Computed values

Compound; System; Method; Remark; Result
bare Cu(111) surface; "HfCl4 adsorbed on a full inhibitor layer of 2,2,6,6-tetramethyl-3,5-heptanedione (enol) (bound by Hthd → C11H19O2* + ½ H2; 1.3 per nm²), lateral cell area 1.48 nm², under 10 Pa of gas"; transition-state theory on optB88-vdW//r2SCAN+rVV10; "not checked against measurements; the inhibitors move aside, over an unknown barrier; with estimated vibrations"; log10 θ_mol,eq (fractional, non-reactive) at 250 °C -6.2
amorphous SiO2 with 4.1 OH per nm²; "MoOCl4 adsorbed on a full inhibitor layer of ethanol (bound by EtOH + OH* → C2H5O* + H2O; 3.4 per nm²), less one molecule per cell,, 1.45 nm² cell, gas at 10 Pa"; transition-state theory on r2SCAN+rVV10; "not checked against measurements; one patch of a glass that a learned potential made; the slab has a lower form; with estimated vibrations"; log10 θ_mol,eq (fractional, non-reactive) at 400 °C -6.5
amorphous Al2O3 with 7.2 OH/nm²; dichlorobis(cyclopentadienyl)hafnium adsorbed, lateral cell area 1.11 nm², under 10 Pa of gas; transition-state theory on rev-vdW-DF2//r2SCAN+rVV10; "not checked against measurements; one patch of a glass that a learned potential made; the slab has a lower form"; log10 θ_mol,eq (fractional, non-reactive) at 250 °C -4.0
bare Ru(0001) surface; "HfCl4 adsorbed on a full inhibitor layer of thiophene (bound by thiophene → C4H4S*; 2.5 per nm²), less one molecule per cell,, lateral cell area 1.57 nm², under 10 Pa of gas"; transition-state theory on optB88-vdW//r2SCAN+rVV10; "not checked against measurements; with estimated vibrations"; log10 θ_mol,eq (fractional, non-reactive) at 250 °C -0.6
amorphous Si3N4 with surface densities of 4.3 NH2 and 4.3 NH per nm²; "tricarbonyl(trimethylenemethane)ruthenium adsorbed on a full inhibitor layer of CF3COOH (bound by CF3COOH + NH2* → C2O2F3* + NH3; 3.4 per nm²), less one molecule per cell,, lateral cell area 1.16 nm², under 10 Pa of gas"; transition-state theory on HSE06-D3(BJ)//r2SCAN+rVV10; "not checked against measurements; one patch of a glass that a learned potential made; the slab has a lower form; with estimated vibrations"; log10 θ_mol,eq (fractional, non-reactive) at 250 °C -8.1
amorphous HfO2 with 6.7 OH/nm²; "H2O adsorbed on a full inhibitor layer of trimethoxy(propyl)silane (bound by Si(nPr)(OMe)3 + H* → SiC5H13O2* + CH4O; 2.5 per nm²), lateral cell area 1.19 nm², under 10 Pa of gas"; transition-state theory on HSE06-D3(BJ)//r2SCAN+rVV10; "r2SCAN+rVV10 missed its lab check on layers' densities and losses; one patch of a glass that a learned potential made"; log10 θ_mol,eq (fractional, non-reactive) at 250 °C -6.8
native copper oxide modeled as Cu2O(100) with 5.6 bridging OH nm⁻²; "HfCl4 adsorbed on a full inhibitor layer of aniline (bound by aniline + OH* → C6H6N* + H2O; 4.2 per nm²), lateral cell area 1.43 nm², under 10 Pa of gas"; transition-state theory on optB88-vdW//r2SCAN+rVV10; "not checked against measurements; the adsorbed precursor has a lower state, perhaps behind a barrier; with estimated vibrations"; log10 θ_mol,eq (fractional, non-reactive) at 250 °C -8.3
hydroxylated monoclinic ZrO2(-111) facet bearing 4.5 bridging OH groups per square nanometer; tricarbonyl(1,3-cyclohexadiene)ruthenium adsorbed, lateral cell area 1.33 nm², under 10 Pa of gas; transition-state theory on rev-vdW-DF2//r2SCAN+rVV10; not checked against measurements; log10 θ_mol,eq (fractional, non-reactive) at 250 °C -8.8
pristine (100) surface of TiN; "tricarbonyl(1,3-cyclohexadiene)ruthenium adsorbed on a full inhibitor layer of butanal (bound by butanal → C4H7O* + ½ H2; 5.6 per nm²), lateral cell area 1.78 nm², under 10 Pa of gas"; transition-state theory on r2SCAN+rVV10; "not checked against measurements; its electronic state is in doubt; with estimated vibrations"; log10 θ_mol,eq (fractional, non-reactive) at 250 °C -8.7
bare W(110) surface; "tetrakis(dimethylamido)hafnium adsorbed on a full inhibitor layer of trimethoxy(phenyl)silane (bound by SiPh(OMe)3 → SiC9H13O3* + ½ H2; 1.3 per nm²), lateral cell area 1.48 nm², under 10 Pa of gas"; transition-state theory on r2SCAN+rVV10; "not checked against measurements; with estimated vibrations"; log10 θ_mol,eq (fractional, non-reactive) at 250 °C -5.6
amorphous Ta2O5 with 4.7 OH/nm²; "bis(ethylcyclopentadienyl)ruthenium adsorbed on a full inhibitor layer of butylphosphonic acid (bound by BuPO3H2 + OH* → PC4H10O3* + H2O; 4.7 per nm²), less one molecule per cell,, lateral cell area 1.27 nm², under 10 Pa of gas"; transition-state theory on rev-vdW-DF2//r2SCAN+rVV10; "not checked against measurements; one patch of a glass that a learned potential made; the reference layer relaxed to a lower form; the slab has a lower form; with estimated vibrations"; log10 θ_mol,eq (fractional, non-reactive) at 250 °C -8.6
bare Mo(110) surface; "MoO2Cl2 adsorbed on a full inhibitor layer of trimethylamine (bound by NMe3 → C3H8N* + ½ H2; 3.3 per nm²), less one molecule per cell,, lateral cell area 1.54 nm², under 10 Pa of gas"; transition-state theory on optB88-vdW//r2SCAN+rVV10; "not checked against measurements; a better pose may have been missed; its electronic state is in doubt; with estimated vibrations"; log10 θ_mol,eq (fractional, non-reactive) at 400 °C 0.0
amorphous TiO2 with 4.1 OH/nm²; "HfCl4 adsorbed on a full inhibitor layer of 3-hexyne (bound by hexyne + H* → C6H11*; 2.7 per nm²), less one molecule per cell,, lateral cell area 1.46 nm², under 10 Pa of gas"; transition-state theory on HSE06-D3(BJ)//r2SCAN+rVV10; "not checked against measurements; one patch of a glass that a learned potential made; with estimated vibrations"; log10 θ_mol,eq (fractional, non-reactive) at 250 °C 0.0